Simulation summary

Q: What does HISS give for a (100)-oriented film of Zr3Ta2C5 (zirconium tantalum carbide) (≈14-Å-thick layer, film plane {211} in the underlying cubic frame)?
A: The density of states within about 0.2 eV of the Fermi energy is 0.286 states/eV per atom.

Q: What does PBEsol give for a (0 0 1)-oriented surface of tetragonal Sr-Mg compound SrMg4 [I4/m, no. 87] (film 10.6 angstroms in thickness)?
A: The density of states within about 0.2 eV of the Fermi energy is 0.708 states/eV per atom.

Task: estimate the LDA result for the (100) surface of MgRuGa [Amm2] (10.5 Å film).
Answer: density of states within about 0.2 eV of the Fermi energy 0.577 states/eV per atom

Q: What does r2SCAN+rVV10 give for a (0 1 0)-oriented surface of orthorhombic CrMoAs2 (chromium molybdenum arsenide) [Pmc21, no. 26] (film 18.7 angstroms in thickness)?
A: The density of states within about 0.2 eV of the Fermi energy is 0.739 states/eV per atom.

Task: estimate the vdW-DF3-opt1 result for a (0 0 1)-oriented surface of tetragonal CsF2 (cesium fluoride) [I4/mmm, no. 139] (film 7.1 angstroms in thickness).
Answer: density of states within about 0.2 eV of the Fermi energy 1.872 states/eV per atom

Q: What does r2SCAN+SOC give for a (0 1 0)-oriented surface of orthorhombic Ti-Ir compound Ti3Ir [Immm, no. 71] (film 4.4 angstroms in thickness)?
A: The density of states within about 0.2 eV of the Fermi energy is 1.655 states/eV per atom.

Q: What does HSE06 give for a (1 0 0)-oriented surface of monoclinic RhIr2Te6 (rhodium iridium telluride) [C2/m, no. 12] (film 10.0 angstroms in thickness)?
A: The density of states within about 0.2 eV of the Fermi energy is 0.401 states/eV per atom.

Task: estimate the r2SCAN result for a (1 1 0)-oriented surface of tetragonal Hf-Mn-Rh compound Hf4MnRh3 [P4/mmm, no. 123] (film 6.8 angstroms in thickness).
Answer: density of states within about 0.2 eV of the Fermi energy 0.612 states/eV per atom, spin polarisation near the Fermi level -17.40 % and maximum spin magnetic moment on a single atom 3.590 μ_B

Q: What does v2-sregTM give for tetragonal Zr2PdGe2 (zirconium palladium germanide) [P4/mbm, no. 127] (remark: doubtful: the average over energy may be far from the value at the Fermi level itself, and can even change the other way)?
A: The density of states within about 0.2 eV of the Fermi energy is 0.464 states/eV per atom.

Task: estimate the r2SCAN+D3(BJ) result for a (0001)-oriented surface of hexagonal Sr3IrN3 (strontium iridium nitride) [P63/m, no. 176] (film 7.9 angstroms in thickness).
Answer: density of states within about 0.2 eV of the Fermi energy 0.782 states/eV per atom

Task: estimate the r2SCAN+rVV10 result for a (0 0 1)-oriented surface of orthorhombic Sc-Zn-In compound ScZnIn2 [Cmcm, no. 63] (film 12.4 angstroms in thickness).
Answer: density of states within about 0.2 eV of the Fermi energy 0.681 states/eV per atom

Q: What does HSE06 give for a (1 0 0)-oriented surface of tetragonal MnRh2Sb (film 6.1 angstroms in thickness)?
A: The density of states within about 0.2 eV of the Fermi energy is 0.439 states/eV per atom, the spin polarisation near the Fermi level is 13.59 % and the maximum spin magnetic moment on a single atom is 4.573 μ_B.

Task: estimate the TASK result for a (1 1 0)-oriented surface of tetragonal Ta-Mo compound Ta2Mo3 [P4/mmm, no. 123] (film 9.0 angstroms in thickness) (remark: doubtful).
Answer: density of states within about 0.2 eV of the Fermi energy 0.592 states/eV per atom

Task: estimate the LDA result for a (1 1 1)-oriented surface of Cu3Au-type Ni3Pt (film 4.2 angstroms in thickness).
Answer: density of states within about 0.2 eV of the Fermi energy 1.783 states/eV per atom, spin polarisation near the Fermi level -71.91 %, maximum spin magnetic moment on a single atom 0.740 μ_B, magnetocrystalline anisotropy per atom (positive favours an easy axis over an easy plane) -0.018 meV per atom, magnetocrystalline anisotropy energy per unit film area (positive for an easy axis) -0.103 mJ/m² and orbital magnetic moment of the most magnetic element 0.021 μ_B

Task: estimate the PBEsol result for Ta3W2Mo [P2/m].
Answer: density of states within about 0.2 eV of the Fermi energy 0.706 states/eV per atom, shear modulus (VRH average) 91.94 GPa, Hill-averaged Young's modulus 246.2 GPa, Poisson's ratio (Voigt–Reuss–Hill average) 0.339, polycrystalline longitudinal sound velocity 4.727 km/s and polycrystalline shear wave velocity 2.332 km/s

Q: What does PBEsol give for tetragonal Ta-Zn compound TaZn8 [I4/mmm, no. 139]?
A: The density of states within about 0.2 eV of the Fermi energy is 0.392 states/eV per atom, the shear modulus (VRH average) is 48.90 GPa, the Hill-averaged Young's modulus is 128.4 GPa, the C11 is 177.8 GPa, the C12 is 83.56 GPa and the C13 is 84.34 GPa.

Task: estimate the PBEsol result for a (1 0 0)-oriented surface of monoclinic Ag-Al compound Ag2Al [C2/c, no. 15] (film 7.1 angstroms in thickness).
Answer: density of states within about 0.2 eV of the Fermi energy 0.286 states/eV per atom

Task: estimate the r2SCAN result for Ti2CoZn [P4/mmm].
Answer: density of states within about 0.2 eV of the Fermi energy 0.872 states/eV per atom and mean Fermi velocity ⟨vF⟩ 2.663 10⁵ m/s

Q: What does PBEsol give for a (1 1 0)-oriented surface of orthorhombic Sc3CuO (scandium copper oxide) [Cmcm, no. 63] (film 12.5 angstroms in thickness)?
A: The density of states within about 0.2 eV of the Fermi energy is 0.900 states/eV per atom.

Q: What does r2SCAN+D3(BJ) give for a (1 0 0)-oriented surface of tetragonal Ag-Cu compound AgCu [P4/nmm, no. 129] (film 8.5 angstroms in thickness)?
A: The density of states within about 0.2 eV of the Fermi energy is 0.294 states/eV per atom.

Task: estimate the rVV10 result for a (11-20)-oriented surface of hcp Sn (film 8.4 angstroms in thickness) (remark: doubtful).
Answer: density of states within about 0.2 eV of the Fermi energy 0.494 states/eV per atom

Task: estimate the HSE06 result for a (1 0 1)-oriented surface of tetragonal Ti-W compound TiW2 [I4/mmm, no. 139] (film 11.9 angstroms in thickness).
Answer: density of states within about 0.2 eV of the Fermi energy 0.590 states/eV per atom

Q: What does HSE06 give for a (1 1 0)-oriented surface of tetragonal Sc-Pd-Ga compound Sc5PdGa4 [P4/mmm, no. 123] (film 4.7 angstroms in thickness)?
A: The density of states within about 0.2 eV of the Fermi energy is 0.863 states/eV per atom.

Task: estimate the HSE06 result for monoclinic Pd-In-Sn compound Pd3InSn [C2/m, no. 12].
Answer: density of states within about 0.2 eV of the Fermi energy 0.254 states/eV per atom